{"formula": "gaseous SnCl4(NCMe)", "case": "name: (acetonitrile)tetrachlorotin", "xc": "G0W0@ωB97X-D3(BJ)//ωB97X-D3(BJ)", "remark": "not checked against measurements", "binding energy of occupied level 8 (counted from the highest, with levels of like energy grouped) [eV]": 17.2, "binding energy of occupied level 9 (counted from the highest, with levels of like energy grouped) [eV]": 17.2, "binding energy of occupied level 10 (counted from the highest, with levels of like energy grouped) [eV]": 18.5, "binding energy of occupied level 11 (counted from the highest, with levels of like energy grouped) [eV]": 24.2, "binding energy of occupied level 12 (counted from the highest, with levels of like energy grouped) [eV]": 24.8, "binding energy of occupied level 13 (counted from the highest, with levels of like energy grouped) [eV]": 25.5}
{"formula": "bilayer of PtSSe (S-Pt-Se from the bottom) in AbC AcB stacking", "case": "sites lettered from the bottom, anions in capitals", "xc": "LDA", "remark": "not checked against measurements", "theoretical band gap [eV]": 0.56}